First-principles data

- orthorhombic Hf2B3C in Imm2: r²SCAN average distance between C and its 3 nearest neighbours 1.732 Å